DFT results

[r2SCAN] BeB2C2 (No. 59): a-axis length = 5.414 angstrom, lattice constant b = 6.134 angstrom, cell parameter along the c axis = 4.683 angstrom
[r2SCAN] B2CS (No. 122), Zn atom occupying a B lattice site, 1/32 substitution: a-axis length = 4.176 angstrom, cell parameter along the c axis = 8.256 angstrom, mean distance between the dopant and its 2 nearest neighbours = 1.933 angstrom, volume change per atom = 2.017 %
[r2SCAN] Al2BP2As (P3m1), Si substituting for As (next to 4 Al), 1 in 8: a-axis length = 3.692 angstrom, cell parameter along the c axis = 18.63 angstrom, mean distance between the dopant and its 4 nearest neighbours = 2.382 angstrom, volume change per atom = -0.272 %
[r2SCAN] Mo3Al8 (No. 12): a-axis length = 9.175 angstrom, lattice constant b = 3.631 angstrom, cell parameter along the c axis = 10.03 angstrom, density = 5.099 g cm⁻³, average nearest-neighbour interatomic distance = 2.619 angstrom, conventional unit cell angle β = 100.9 °; vs experiment: density 5.049 g/cm³ (monoclinic, phase stable above 1403 K, X-ray)
[r²SCAN+D3(BJ)] WSTe (No. 187), P atom occupying a Te lattice site, 1/8 substitution: a-axis length = 3.286 angstrom, cell parameter along the c axis = 13.39 angstrom, mean distance between the dopant and its 3 nearest neighbours = 2.424 angstrom, volume change per atom = -2.363 %
[r2SCAN] CuAlTe2 (No. 122), Ag atom occupying a Cu lattice site, 1/8 substitution: a-axis length = 6.079 angstrom, cell parameter along the c axis = 12.03 angstrom, mean distance between the dopant and its 4 nearest neighbours = 2.741 angstrom, volume change per atom = 1.437 %
[r2SCAN] CrNi6Sb (No. 123): a-axis length = 3.622 angstrom, cell parameter along the c axis = 7.179 angstrom
[r2SCAN] SrPb3Ti4O12 (No. 38), Ga atom occupying a Pb lattice site (site 1 of 3), 1/6 substitution: a-axis length = 7.659 angstrom, lattice constant b = 7.632 angstrom, cell parameter along the c axis = 8.986 angstrom, mean distance between the dopant and its 4 nearest neighbours = 2.024 angstrom, volume change per atom = 1.949 %